Relaxed structures from a DFT study of a neutral C atom on Sb's site in clean AlSb(110)

They can include metastable forms and reference structures, such as a clean host or a free molecule. Learned potentials proposed many of the starting structures, and made any amorphous part.

A slab (Al54CH12Sb53, net moment 1 μB), relaxed in r2SCAN+rVV10 with the first 24 atoms held:
120
Lattice="13.0637 0 0 0 12.3166 0 0 0 32.5" pbc="T T F"
H 2.177 3.626 6
H 6.532 3.626 6
H 10.886 3.626 6
H 2.177 9.784 6
H 6.532 9.784 6
H 10.886 9.784 6
H 0 0.912 6.114
H 4.355 0.912 6.114
H 8.709 0.912 6.114
H 0 7.071 6.114
H 4.355 7.071 6.114
H 8.709 7.071 6.114
Al 0 0 7.404
Al 4.355 0 7.404
Al 8.709 0 7.404
Sb 2.177 4.619 7.404
Sb 6.532 4.619 7.404
Sb 10.886 4.619 7.404
Al 0 6.158 7.404
Al 4.355 6.158 7.404
Al 8.709 6.158 7.404
Sb 2.177 10.777 7.404
Sb 6.532 10.777 7.404
Sb 10.886 10.777 7.404
Al 2.177 2.992 9.534
Al 6.533 2.993 9.537
Al 10.886 2.993 9.537
Al 2.177 9.153 9.536
Al 6.533 9.153 9.538
Al 10.886 9.153 9.538
Sb -0.001 1.456 9.615
Sb 4.355 1.456 9.615
Sb 8.709 1.455 9.616
Sb 0 7.617 9.613
Sb 4.355 7.617 9.613
Sb 8.709 7.615 9.616
Sb 2.177 4.53 11.723
Sb 6.532 4.529 11.729
Sb 10.886 4.529 11.729
Sb 2.177 10.688 11.73
Sb 6.532 10.687 11.734
Sb 10.886 10.687 11.734
Al -0.001 6.067 11.768
Al 4.356 6.067 11.768
Al 8.709 6.068 11.774
Al 4.356 12.226 11.774
Al 8.709 12.226 11.775
Al 13.062 12.226 11.774
Sb 4.357 1.456 13.938
Sb 8.709 1.456 13.941
Sb 13.061 1.456 13.939
Al 2.177 2.993 13.907
Al 6.534 2.997 13.919
Al 10.884 2.997 13.919
Sb -0.001 7.61 13.934
Sb 4.356 7.61 13.934
Sb 8.709 7.61 13.942
Al 2.177 9.149 13.914
Al 6.533 9.15 13.922
Al 10.885 9.15 13.922
Sb 2.177 4.531 16.087
Sb 6.538 4.528 16.109
Sb 10.88 4.528 16.109
Al 4.359 6.067 16.103
Al 8.709 6.08 16.122
Al 13.059 6.067 16.103
Sb 2.177 10.691 16.094
Sb 6.536 10.687 16.107
Sb 10.882 10.687 16.107
Al 4.359 12.223 16.104
Al 8.709 12.229 16.111
Al 13.059 12.224 16.104
Sb 4.364 1.449 18.273
Sb 8.709 1.435 18.296
Sb 13.055 1.449 18.273
Al 2.177 2.974 18.253
Al 6.539 2.993 18.298
Al 10.879 2.993 18.298
Sb 4.359 7.629 18.258
Sb 8.709 7.629 18.295
Sb 13.059 7.629 18.258
Al 2.177 9.161 18.28
Al 6.531 9.174 18.311
Al 10.887 9.174 18.311
Sb 2.177 4.538 20.402
Al 0.001 6.086 20.417
Al 4.353 6.086 20.417
Sb 6.527 4.522 20.484
Sb 10.891 4.522 20.484
Al 8.709 6.068 20.454
Sb 2.177 10.687 20.47
Sb 6.511 10.666 20.536
Sb 10.907 10.666 20.536
Al 0.014 12.25 20.461
Al 4.341 12.25 20.461
Al 8.709 12.21 20.476
Sb 0.05 1.529 22.633
Sb 4.305 1.529 22.633
Sb 8.709 1.499 22.632
Sb 0.041 7.595 22.628
Sb 4.314 7.594 22.628
Al 6.51 3.028 22.726
Al 10.908 3.028 22.726
Al 2.177 3.197 22.743
Sb 8.709 7.609 22.653
Al 2.178 9.191 22.697
Al 6.512 9.138 22.776
Al 10.907 9.138 22.776
C 2.177 4.705 24.022
Al 0.361 5.423 24.142
Al 3.994 5.423 24.141
Al 8.71 5.569 24.345
Al 0.01 11.776 24.271
Al 4.345 11.776 24.271
Al 8.709 11.761 24.283
Sb 6.366 4.341 25.046
Sb 11.052 4.341 25.046
Sb 2.177 10.488 25.052
Sb 6.52 10.511 25.081
Sb 10.898 10.511 25.081

A slab (Al54CH12Sb53, net moment 0.9 μB), relaxed in r2SCAN+rVV10 with the first 24 atoms held:
120
Lattice="13.0637 0 0 0 12.3166 0 0 0 32.5" pbc="T T F"
H 2.177 3.626 6
H 6.532 3.626 6
H 10.886 3.626 6
H 2.177 9.784 6
H 6.532 9.784 6
H 10.886 9.784 6
H 0 0.912 6.114
H 4.355 0.912 6.114
H 8.709 0.912 6.114
H 0 7.071 6.114
H 4.355 7.071 6.114
H 8.709 7.071 6.114
Al 0 0 7.404
Al 4.355 0 7.404
Al 8.709 0 7.404
Sb 2.177 4.619 7.404
Sb 6.532 4.619 7.404
Sb 10.886 4.619 7.404
Al 0 6.158 7.404
Al 4.355 6.158 7.404
Al 8.709 6.158 7.404
Sb 2.177 10.777 7.404
Sb 6.532 10.777 7.404
Sb 10.886 10.777 7.404
Al 2.177 2.996 9.538
Al 6.532 2.996 9.538
Al 10.886 2.993 9.538
Al 2.178 9.15 9.533
Al 6.531 9.15 9.533
Al 10.886 9.155 9.538
Sb 0.001 1.456 9.618
Sb 4.355 1.459 9.613
Sb 8.708 1.456 9.618
Sb -0.001 7.617 9.612
Sb 4.355 7.612 9.621
Sb 8.71 7.617 9.612
Sb 2.175 4.536 11.728
Sb 6.534 4.536 11.728
Sb 10.887 4.53 11.729
Sb 2.178 10.686 11.722
Sb 6.532 10.686 11.722
Sb 10.887 10.693 11.73
Al 4.355 6.073 11.791
Al 8.713 6.073 11.771
Al 13.06 6.073 11.771
Al 0.002 12.229 11.781
Al 4.355 12.226 11.769
Al 8.707 12.229 11.781
Sb 0 1.461 13.946
Sb 4.355 1.463 13.925
Sb 8.709 1.461 13.946
Al 2.178 3.001 13.917
Al 6.532 3.001 13.917
Al 10.887 2.999 13.922
Sb 8.718 7.616 13.934
Sb 13.055 7.616 13.935
Al 2.175 9.15 13.908
Al 6.534 9.15 13.908
Al 10.887 9.173 13.928
Sb 4.355 7.611 13.966
Sb 2.174 4.539 16.095
Sb 6.536 4.539 16.096
Sb 10.887 4.504 16.124
Al 8.721 6.07 16.106
Al 13.052 6.07 16.106
Sb 2.175 10.705 16.069
Sb 6.534 10.705 16.069
Sb 10.887 10.721 16.111
Al 4.355 12.241 16.098
Al 0.013 12.256 16.137
Al 8.696 12.256 16.137
Al 4.355 6.072 16.156
Sb 0.053 1.464 18.329
Sb 4.355 1.477 18.256
Sb 8.657 1.464 18.329
Al 10.887 2.949 18.318
Al 2.215 3.065 18.325
Al 6.495 3.065 18.325
Sb 0.004 7.626 18.256
Sb 4.355 7.641 18.311
Sb 8.706 7.626 18.256
Al 2.185 9.185 18.258
Al 6.524 9.185 18.257
Al 10.886 9.168 18.293
Al 0 6.044 20.416
Al 8.71 6.045 20.416
Al 4.355 12.247 20.423
Sb 10.886 4.485 20.481
Sb 2.28 4.647 20.479
Sb 6.43 4.647 20.479
Sb 2.237 10.61 20.494
Sb 6.472 10.61 20.494
Sb 10.887 10.732 20.458
Al 0.068 12.214 20.508
Al 8.641 12.214 20.508
Al 4.355 6.469 20.728
C 4.355 7.656 22.361
Sb 0.117 7.716 22.48
Sb 8.592 7.716 22.481
Al 2.696 8.81 22.536
Al 6.014 8.811 22.535
Sb 4.355 1.514 22.606
Sb 0.058 1.502 22.677
Sb 8.65 1.503 22.676
Al 10.886 3.001 22.747
Al 2.213 3.142 22.713
Al 6.496 3.143 22.714
Al 10.886 9.175 22.654
Al 4.356 6.225 23.71
Al 8.71 5.694 24.148
Al 13.058 5.693 24.148
Al 0.061 11.605 24.143
Al 8.648 11.606 24.143
Al 4.354 11.692 24.17
Sb 2.364 4.775 24.83
Sb 6.343 4.771 24.835
Sb 2.261 10.265 24.812
Sb 6.449 10.266 24.812
Sb 10.885 4.45 25.006
Sb 10.886 10.466 24.99

A slab (Al54CH12Sb53, net moment 0.7 μB), relaxed in r2SCAN+rVV10 with the first 24 atoms held:
120
Lattice="13.0637 0 0 0 12.3166 0 0 0 32.5" pbc="T T F"
H 2.177 3.626 6
H 6.532 3.626 6
H 10.886 3.626 6
H 2.177 9.784 6
H 6.532 9.784 6
H 10.886 9.784 6
H 0 0.912 6.114
H 4.355 0.912 6.114
H 8.709 0.912 6.114
H 0 7.071 6.114
H 4.355 7.071 6.114
H 8.709 7.071 6.114
Al 0 0 7.404
Al 4.355 0 7.404
Al 8.709 0 7.404
Sb 2.177 4.619 7.404
Sb 6.532 4.619 7.404
Sb 10.886 4.619 7.404
Al 0 6.158 7.404
Al 4.355 6.158 7.404
Al 8.709 6.158 7.404
Sb 2.177 10.777 7.404
Sb 6.532 10.777 7.404
Sb 10.886 10.777 7.404
Al 6.534 2.999 9.539
Al 10.884 2.999 9.539
Al 2.177 9.148 9.533
Al 6.529 9.151 9.537
Al 10.889 9.151 9.537
Sb 0 1.464 9.612
Sb 4.354 1.464 9.612
Sb 8.709 1.459 9.612
Al 2.177 3.005 9.557
Sb 0.001 7.61 9.614
Sb 4.353 7.61 9.614
Sb 8.709 7.618 9.612
Sb 6.539 4.533 11.732
Sb 10.88 4.533 11.732
Sb 2.177 10.694 11.715
Sb 6.529 10.694 11.723
Sb 10.89 10.694 11.723
Sb 2.177 4.524 11.774
Al 0.001 6.066 11.775
Al 4.354 6.066 11.775
Al 8.709 6.087 11.781
Al 0.003 12.233 11.768
Al 4.352 12.233 11.768
Al 8.709 12.227 11.767
Sb 8.709 1.428 13.945
Sb 0.002 1.46 13.931
Sb 4.353 1.46 13.931
Al 6.54 2.987 13.917
Al 10.879 2.987 13.917
Sb 0.003 7.626 13.922
Sb 4.352 7.626 13.922
Sb 8.709 7.65 13.938
Al 2.177 9.17 13.908
Al 6.515 9.182 13.928
Al 10.903 9.182 13.928
Al 2.178 3 13.995
Sb 6.521 4.535 16.081
Sb 10.897 4.535 16.081
Al 0.024 6.075 16.083
Al 4.331 6.075 16.084
Al 8.709 6.058 16.077
Sb 2.178 10.708 16.088
Sb 6.479 10.701 16.13
Sb 10.94 10.701 16.13
Al 8.71 12.189 16.122
Al 0.041 12.303 16.146
Al 4.315 12.303 16.146
Sb 2.178 4.517 16.207
Sb 8.709 1.482 18.232
Sb 8.71 7.615 18.224
Sb 0.108 1.604 18.28
Sb 4.247 1.604 18.28
Al 6.516 3.006 18.288
Al 10.904 3.005 18.288
Sb 0.059 7.517 18.304
Sb 4.296 7.517 18.304
Al 2.178 9.137 18.252
Al 6.48 9.086 18.279
Al 10.939 9.086 18.279
Al 2.178 3.38 18.708
C 2.178 4.585 20.333
Al 0.505 5.752 20.346
Al 3.851 5.752 20.347
Sb 6.408 4.592 20.416
Sb 11.011 4.593 20.416
Al 8.71 6.065 20.386
Sb 2.178 10.705 20.414
Sb 6.524 10.694 20.389
Sb 10.895 10.694 20.389
Al 8.71 12.237 20.381
Al 4.364 12.269 20.361
Al 13.056 12.269 20.361
Al 2.178 3.443 22.011
Sb 0.1 1.654 22.413
Sb 4.256 1.654 22.413
Sb 0.077 7.584 22.385
Sb 4.279 7.584 22.385
Sb 8.71 1.533 22.522
Sb 8.71 7.669 22.531
Al 6.513 3.069 22.626
Al 10.907 3.07 22.626
Al 6.469 9.149 22.579
Al 10.951 9.149 22.579
Al 2.178 9.211 22.678
Al 4.365 5.647 24.147
Al 13.055 5.647 24.146
Al 8.711 11.747 24.104
Al 0.071 11.92 24.075
Al 4.285 11.92 24.074
Al 8.71 5.63 24.201
Sb 2.178 4.276 24.614
Sb 6.447 10.583 24.849
Sb 10.973 10.582 24.85
Sb 6.525 4.375 24.979
Sb 10.896 4.376 24.979
Sb 2.178 10.609 24.96

A slab (Al54CH12Sb53, net moment 0.3 μB), relaxed in r2SCAN+rVV10 with the first 24 atoms held:
120
Lattice="13.0637 0 0 0 12.3166 0 0 0 32.5" pbc="T T F"
H 2.177 3.626 6
H 6.532 3.626 6
H 10.886 3.626 6
H 2.177 9.784 6
H 6.532 9.784 6
H 10.886 9.784 6
H 0 0.912 6.114
H 4.355 0.912 6.114
H 8.709 0.912 6.114
H 0 7.071 6.114
H 4.355 7.071 6.114
H 8.709 7.071 6.114
Al 0 0 7.404
Al 4.355 0 7.404
Al 8.709 0 7.404
Sb 2.177 4.619 7.404
Sb 6.532 4.619 7.404
Sb 10.886 4.619 7.404
Al 0 6.158 7.404
Al 4.355 6.158 7.404
Al 8.709 6.158 7.404
Sb 2.177 10.777 7.404
Sb 6.532 10.777 7.404
Sb 10.886 10.777 7.404
Al 2.181 2.999 9.538
Al 6.529 2.999 9.538
Al 10.887 2.992 9.533
Al 2.182 9.146 9.535
Al 6.528 9.146 9.534
Al 10.887 9.164 9.543
Sb 0.003 1.461 9.61
Sb 4.355 1.463 9.604
Sb 8.706 1.461 9.61
Sb 4.355 7.6 9.646
Sb 8.714 7.616 9.613
Sb 13.059 7.616 9.613
Sb 2.18 4.536 11.726
Sb 6.53 4.536 11.726
Sb 10.887 4.503 11.736
Sb 2.182 10.694 11.714
Sb 6.528 10.694 11.714
Sb 10.887 10.721 11.727
Al 4.355 6.076 11.846
Al 8.717 6.061 11.768
Al 13.057 6.062 11.768
Al 0.02 12.249 11.781
Al 4.356 12.238 11.76
Al 8.691 12.25 11.781
Sb 4.356 1.471 13.917
Al 10.888 2.947 13.924
Sb 0.011 7.618 13.912
Sb 8.7 7.619 13.913
Al 10.888 9.144 13.886
Al 2.204 9.156 13.898
Al 6.508 9.156 13.898
Sb 0.057 1.46 13.963
Sb 8.655 1.461 13.963
Al 2.219 3.066 13.956
Al 6.493 3.066 13.956
Sb 4.356 7.598 14.046
Sb 10.889 4.543 16.052
Sb 2.286 4.674 16.108
Sb 6.427 4.674 16.108
Al 0.016 6.07 16.089
Al 8.698 6.069 16.089
Sb 2.243 10.581 16.141
Sb 6.47 10.581 16.141
Sb 10.888 10.69 16.053
Al 0.062 12.155 16.098
Al 4.357 12.204 16.056
Al 8.652 12.155 16.097
Al 4.357 6.453 16.532
Sb 0.024 1.473 18.183
Sb 4.357 1.481 18.186
Sb 8.691 1.472 18.183
Al 2.185 3.044 18.214
Al 6.531 3.043 18.214
Al 10.89 2.986 18.216
C 4.357 7.642 18.172
Sb 0.127 7.679 18.189
Sb 8.587 7.679 18.19
Al 2.685 8.812 18.204
Al 6.031 8.812 18.204
Al 10.89 9.135 18.223
Al 4.358 6.465 19.819
Sb 2.287 4.688 20.298
Sb 6.429 4.688 20.297
Al 0.018 6.101 20.319
Al 8.7 6.101 20.319
Sb 2.25 10.579 20.275
Sb 6.466 10.579 20.275
Al 0.069 12.171 20.285
Al 4.359 12.222 20.337
Al 8.649 12.171 20.285
Sb 10.89 4.557 20.363
Sb 10.89 10.698 20.38
Sb 4.359 7.664 22.271
Sb 0.07 1.532 22.401
Sb 8.648 1.533 22.4
Sb 4.359 1.533 22.461
Al 2.229 3.152 22.535
Al 6.49 3.153 22.534
Sb 0.009 7.685 22.492
Sb 8.71 7.685 22.492
Al 10.892 3.014 22.56
Al 2.214 9.225 22.596
Al 6.506 9.225 22.596
Al 10.892 9.231 22.635
Al 4.361 5.66 24.002
Al 0.006 5.624 24.129
Al 8.716 5.624 24.129
Al 0.036 11.846 24.115
Al 4.36 11.821 24.141
Al 8.686 11.846 24.115
Sb 10.893 4.33 24.9
Sb 2.214 4.403 24.906
Sb 6.507 4.404 24.905
Sb 2.188 10.549 24.929
Sb 6.533 10.549 24.928
Sb 10.892 10.629 24.923

A slab (Al54CH12Sb53, net moment 0.1 μB), relaxed in r2SCAN+rVV10 with the first 24 atoms held:
120
Lattice="13.0637 0 0 0 12.3166 0 0 0 32.5" pbc="T T F"
H 2.177 3.626 6
H 6.532 3.626 6
H 10.886 3.626 6
H 2.177 9.784 6
H 6.532 9.784 6
H 10.886 9.784 6
H 0 0.912 6.114
H 4.355 0.912 6.114
H 8.709 0.912 6.114
H 0 7.071 6.114
H 4.355 7.071 6.114
H 8.709 7.071 6.114
Al 0 0 7.404
Al 4.355 0 7.404
Al 8.709 0 7.404
Sb 2.177 4.619 7.404
Sb 6.532 4.619 7.404
Sb 10.886 4.619 7.404
Al 0 6.158 7.404
Al 4.355 6.158 7.404
Al 8.709 6.158 7.404
Sb 2.177 10.777 7.404
Sb 6.532 10.777 7.404
Sb 10.886 10.777 7.404
Al 10.888 2.954 9.525
Al 2.212 9.141 9.519
Al 6.498 9.142 9.519
Al 10.887 9.13 9.514
Sb 0.048 1.452 9.628
Sb 4.354 1.463 9.604
Sb 8.662 1.453 9.629
Al 6.495 3.049 9.571
Al 2.216 3.051 9.572
Sb 0.012 7.616 9.6
Sb 8.696 7.616 9.6
Sb 4.355 7.573 9.685
Sb 10.889 4.531 11.678
Sb 2.286 4.66 11.734
Sb 6.428 4.657 11.733
Sb 10.887 10.687 11.679
Al 4.356 12.195 11.726
Al 0.017 6.056 11.751
Al 8.698 6.055 11.751
Sb 2.244 10.568 11.767
Sb 6.467 10.57 11.766
Al 0.064 12.148 11.752
Al 8.649 12.148 11.753
Al 4.358 6.434 12.171
Sb 0.024 1.458 13.845
Sb 8.687 1.457 13.846
Al 2.183 3.032 13.839
Al 6.53 3.031 13.838
Al 10.889 2.969 13.836
C 4.355 7.62 13.822
Sb 0.128 7.665 13.848
Sb 8.584 7.665 13.848
Al 2.683 8.796 13.826
Al 6.027 8.795 13.823
Al 10.889 9.118 13.837
Sb 4.355 1.468 13.857
Al 4.355 6.449 15.478
Sb 2.282 4.679 15.924
Sb 6.428 4.681 15.92
Sb 2.248 10.582 15.884
Sb 6.463 10.579 15.881
Al 0.066 12.157 15.947
Al 8.646 12.156 15.947
Sb 10.888 4.554 15.978
Al 0.018 6.082 15.971
Al 8.697 6.081 15.97
Sb 10.888 10.697 15.983
Al 4.358 12.209 16.005
Sb 4.356 7.628 17.952
Sb 0.059 1.484 18.064
Sb 4.358 1.499 18.123
Sb 8.657 1.485 18.063
Al 10.891 2.972 18.124
Al 2.219 3.092 18.09
Al 6.499 3.093 18.089
Sb 0.012 7.65 18.128
Sb 8.703 7.649 18.127
Al 2.208 9.187 18.148
Al 6.507 9.185 18.146
Al 10.889 9.178 18.172
Al 4.359 6.116 20.158
Sb 10.89 4.525 20.314
Sb 2.184 4.562 20.317
Sb 6.533 4.562 20.316
Al 8.721 6.102 20.284
Al 13.061 6.102 20.284
Sb 2.184 10.73 20.326
Sb 6.533 10.73 20.323
Sb 10.89 10.76 20.323
Al 0.022 12.301 20.267
Al 4.359 12.289 20.299
Al 8.696 12.301 20.267
Sb 4.36 7.688 22.343
Sb 8.724 7.699 22.44
Sb 13.058 7.698 22.44
Sb 0.013 1.538 22.452
Sb 4.36 1.536 22.473
Sb 8.705 1.539 22.451
Al 2.188 3.097 22.577
Al 6.531 3.097 22.576
Al 10.891 3.079 22.585
Al 2.186 9.236 22.559
Al 6.534 9.237 22.558
Al 10.891 9.267 22.568
Al 0.001 5.667 24.116
Al 4.361 5.676 24.058
Al 8.719 5.667 24.115
Al 0.012 11.805 24.113
Al 4.359 11.798 24.123
Al 8.708 11.806 24.113
Sb 2.193 4.423 24.908
Sb 6.527 4.423 24.908
Sb 10.891 4.397 24.922
Sb 2.183 10.526 24.914
Sb 6.536 10.527 24.912
Sb 10.891 10.556 24.923
